DFT results

Calculations on an O atom (of a hydroxyl; neighbours Zn at 2.16 Å (which has 4 O), In at 2.31 Å (6 O), In at 2.34 Å (6 O); H at 0.980 Å; 0.98 Å from the defect) at interstitial H (charge -1; as a hydroxyl; nearest metals Zn at 2.5 Å, In at 2.6 Å, In at 2.6 Å, In at 3.0 Å and In at 3.3 Å) in amorphous mixed oxide of indium, gallium and zinc in the atomic proportions 10:1:1 with HSE06 on r2SCAN geometries (remark: such values missed their lab check; a learned potential made the glass; it may ionize in a larger cell; metals trap two of the electrons, and in HSE06 such forms are almost never as stable as charge +1) yield a quadrupole coupling C_Q of ¹⁷O of -5.56 MHz and a field-gradient asymmetry η of 0.87. Calculations on the O self-interstitial complexed with the O self-interstitial (O_i–O_i) in bixbyite diindium trioxide (charge +1, spin 1/2, about C1 symmetry, nucleus: In with 6 O at 2.08 to 2.23 Å, 3.13 Å from the atom with the most spin) with r2SCAN on HSE06 geometries yield a quadrupole coupling eQVzz/h of ¹¹⁵In of 143 MHz and a net spin on the atom (in its Voronoi cell) of 0.001 electrons. Calculations on a free-standing (110) film of 16 cation layers cut from polar orthorhombic (Pca21) HfO2 (polar axis c, bare) with r2SCAN+rVV10 (remark: not checked against measurements) yield an effective coordination number in cation layer 7 (counted from the surface, mean of both faces) of 6.8 and an effective coordination number in cation layer 8 (counted from the surface, mean of both faces) of 6.8. With HSE06 on r2SCAN geometries, we obtain for an O atom (neighbours Ga at 1.92 Å (which has 3 O), Zn at 2.01 Å (5 O), Zn at 2.07 Å (4 O), In at 2.26 Å (6 O); 3.02 Å from the defect) at an O vacancy holding one H (charge 0; as H on metal; the missing O was bonded to 1 In, 1 Ga and 1 Zn; nearest metals Zn at 1.8 Å, Ga at 1.8 Å, In at 2.5 Å, Ga at 3.1 Å and Zn at 3.2 Å) in amorphous mixed oxide of indium, gallium and zinc in the atomic proportions 1:3:2 (remark: a learned potential made the glass; this form is never the stable one in HSE06) a net s spin on the atom (in its PAW sphere) of 0.007 electrons and a net p spin on the atom (in its PAW sphere) of 0.050 electrons. With HSE06 ΔSCF on r2SCAN+rVV10 geometries, we obtain for a Si atom (in Cl2HSi; bonded to H and 2 Cl, and to F of the surface) of reacted SiHCl3 (split into Cl2FHSi (with F from the slab, with no bond to the surface) and Cl (on Si)) on 2×1-reconstructed Si(100) slab with both atoms of every dimer singly F-terminated (0.85 nm⁻² coverage) (remark: its lab check passed, but had no case like this; other products may be lower) a core-level Si 2p3/2 binding energy (from the vacuum level of the adsorbate-free surface, calibrated to one measured line) of 109.09 eV and a core-level Si 2p3/2 binding-energy shift (relative to the substrate's own line) of 3.37 eV. Calculations on gaseous In(iPr)3 (name: triisopropylindium) with r2SCAN-D4//ωB97X-D3(BJ) (remark: not checked against measurements) yield a vertical ionization energy of 7.36 eV, an adiabatic ionization energy of 6.61 eV, an adiabatic electron affinity of 0.66 eV and an anion vertical detachment energy of 1.21 eV. With r²SCAN, we obtain for wurtzite AlN alloyed with Mg and Ge at 25% and 25% of the cation sites, respectively (zero stress, single Al24Mg12Ge12N48 SQS, monodomain state) (remark: not checked against measurements) a piezoelectric constant e33 of 1.22 C/m², a piezoelectric constant e31 of -0.51 C/m², a piezoelectric constant e15 of -0.30 C/m² and a piezoelectric constant e31,f of a clamped film of -0.86 C/m². With ωB97X-D3(BJ), we obtain for the reactant-complex minimum on the gas-phase potential energy surface for the oxidative addition RhCl(PF3)2 + N2H4 → Rh(NH2)2Cl(PF3)2 (S = 0) an entropy at 298 K and 1 bar relative to the separated reactants of -170.0 J/(mol K) and a total Hirshfeld charge on the first reactant's atoms of -0.21 e. With DLPNO-CCSD(T)/CBS//B3LYP-D4 plus ωB97M-V/SMD solvation, we obtain for Si-O bond cleavage in SiH3-OH by HF2⁻ in aqueous solution (with 3 extra explicit water molecules and 1 M etchant, via an associative route) (remark: this method missed its lab check) a Gibbs energy of the reactant complex relative to the separated reactants (25 °C) of 18.4 kJ/mol, a Gibbs energy of the first transition state relative to the separated reactants (Si-F forms and 2 H transfers, 25 °C) of 66.9 kJ/mol, a Gibbs energy of the first intermediate relative to the separated reactants (adduct, 25 °C) of 31.6 kJ/mol, a Gibbs energy of the second transition state relative to the separated reactants (2 H transfers, 25 °C) of 43.6 kJ/mol, a Gibbs energy of the second intermediate relative to the separated reactants (adduct, 25 °C) of 15.6 kJ/mol and a Gibbs energy of the product complex relative to the separated reactants (25 °C) of -9.8 kJ/mol. Calculations on Mo(CO)6 adsorbed on amorphous SiO2 with 4.1 Si-CH3 per nm² (coverage 0.69 per nm², intact) with RPA+rSE@PBEsol//r2SCAN+rVV10 (remark: not checked against measurements; one small patch, and a learned potential made the glass) yield an adsorption energy (negative if bound) of -0.53 eV. With r²SCAN, we obtain for a self-supporting film (orientation (111), thickness 0.22 nm) of elemental rhodium (space group Fm-3m, no. 225) (1-atomic-layer slab) (remark: magnetic here, unlike the bulk, perhaps spuriously) a largest atomic magnetic moment of 1.31 μB and a net sum of the atomic magnetic moments (per 1-atom cell) of 1.31 μB. Calculations on the gas-phase dissociation CuF2⁺ → CuF⁺ + F with ωB97M-V//ωB97X-D3(BJ) (remark: not checked against measurements; a ground state's spin is unsure) yield a dissociation energy at 0 K of 1.01 eV. Calculations on adsorbed CH3 on Al-terminated Al3Ti(110) with detailed balance with unit sticking on RPBE//rev-vdW-DF2 (remark: the same calculation in rev-vdW-DF2 missed its lab check on binding energies) yield a log10 of the desorption rate constant in s⁻¹ (200 °C) of -0.8, a log10 of the desorption rate constant in s⁻¹ (300 °C) of 2.0 and a log10 of the desorption rate constant in s⁻¹ (400 °C) of 3.9. Calculations on Al3Ir (space group P63/mmc) ((10-11) top surface, current in that plane and perpendicular to [-12-10], single crystal with fully diffuse surfaces) with r2SCAN + a Boltzmann size-effect model (remark: not checked against measurements; its bulk resistivity comes from a calculation that missed its lab check; the lattice has imaginary phonons at 295 K in one or more functionals) yield a thin-film resistivity at 295 K (5 nm thick) of 66.6 μΩ cm, a thin-film resistivity at 295 K (10 nm thick) of 50.5 μΩ cm and a thin-film resistivity at 295 K (20 nm thick) of 40.9 μΩ cm. Calculations on the wet-etch step in which aqueous HF2⁻ breaks the Ge-Si bond of the SiGe cluster model GeH2(SiH3)-SiH3 (direct mechanism with no adduct intermediate, 3 additional explicit waters, etchant concentration 1 mol/L) with ωB97M-V/SMD//B3LYP-D4 (remark: this method missed its lab check; the change with temperature is unreliable; ωB97M-V's barriers for Ge and SiGe are far above those from measured etch rates) yield a Gibbs energy barrier at 80 °C (largest rise from the reactants or any minimum reached first) of 168.2 kJ/mol and a log10 of the Eyring rate per bond in s⁻¹ (80 °C, 1 mol/L of etchant) of -12.0. With ωB97M-V//ωB97X-D3(BJ), we obtain for the gas-phase ion-pair formation e⁻ + ZrCl4(thf) → ZrCl4⁻ + THF⁺ + e⁻ (thf: tetrahydrofuran) (remark: not checked against measurements) a thermochemical threshold energy at 0 K of 8.51 eV. With RPBE on rescaled rev-vdW-DF2 geometries, we obtain for B in place of one Si atom 0.5 Å below the Si-terminated tetragonal WSi2(112) surface (remark: the same calculation in rev-vdW-DF2 missed its lab check on pure metals) a substitution energy (B taken from gaseous BH3 minus 3/2 H2, Si returned to solid Si) of -0.07 eV and a segregation energy (from the like site 4.4 Å deep, negative if this site is favored) of -0.92 eV. Calculations on the gas-phase dissociative electron attachment e⁻ + GeMe → Ge + CH3⁻ with CCSD(T)//ωB97X-D3(BJ) (remark: not checked against measurements; an atom's spin-orbit lowering may be too small) yield a thermochemical threshold energy at 0 K of 2.51 eV. Calculations on the reaction Al(N(CH3)2)3F* → Al(N(CH3)2)2F* + N(CH3)2* on Al-terminated γ-TiAl(110) with RPBE//rev-vdW-DF2 yield an activation barrier from the adsorbed reactant of 0.50 eV. With HSE06 on r2SCAN+rVV10 geometries, we obtain for antipolar Pbca ZrO2 co-doped with 3.12% Sc on the cation sublattice and 1.56% F on the anion sublattice (fully relaxed Zr31ScO63F supercell, one special quasi-random structure) (remark: not checked against measurements) a highest filled level relative to the polar Pca21 phase's (aligned at the anions) of -0.12 eV and a lowest empty level relative to the polar Pca21 phase's (aligned at the anions) of -0.16 eV. With optB88-vdW on rev-vdW-DF2 geometries, we obtain for an ordered monolayer of the phosphonic acid C18H39O3P (R-PO(OH)2 → RPO3H* + H*, R = octadecyl, H* on a surface anion) on clean α-Al2O3(0001) surface (coverage 2.56 molecules nm⁻², 1 per surface cell) (remark: this kind of calculation missed its lab check; such changes were mostly too negative; protons moved, so the layer isn't quite the equation's product; includes a rearrangement of the surface) a change in work function on coating (the step in the vacuum level, with no band bending) of -0.32 eV. Calculations on gaseous NbCl5(PH3) (name: pentachloro(phosphine)niobium) with r2SCAN-D4//ωB97X-D3(BJ) (remark: not checked against measurements) yield a vertical ionization energy of 9.92 eV, a vertical electron affinity of 2.34 eV, an adiabatic electron affinity of 2.79 eV and an anion vertical detachment energy of 2.95 eV. With r²SCAN, we obtain for interstitial H complexed with P substituting for Si (H_i–P_Si) in hafnium(IV) silicate (space group I41/amd, no. 141) (lowest formation energy configuration for each q) (remark: not checked against measurements) a transition level above valence band (0/-2) of 5.14 eV, a pressure coefficient of the transition level's height above the valence band (0/-2) of 22 meV/GPa and a pressure coefficient of the transition level's depth below the conduction band (0/-2) of 2 meV/GPa. With r²SCAN, we obtain for an O atom (bonded to 1 In, 1 Ga and 1 Zn; 2.93 Å from the defect) at an O vacancy holding two H (charge +2; as one H on metal and a hydroxyl; the missing O was bonded to 1 In, 1 Ga and 1 Zn; nearest metals Ga at 1.6 Å, Zn at 2.0 Å, Zn at 3.0 Å, In at 3.0 Å and In at 3.6 Å) in low-density a-InGaZnO4 (ρ = 5.24 g/cm³) (remark: not checked against measurements; a learned potential made the glass; without the cell's charged background, about 0.2 eV higher per unit of positive charge; with the core hole its sign may differ) an initial-state O 1s binding-energy shift (relative to its element's mean in the defect-free film) of 0.00 eV and an initial-state O 1s binding-energy shift (relative to the same atom without the defect) of 0.16 eV.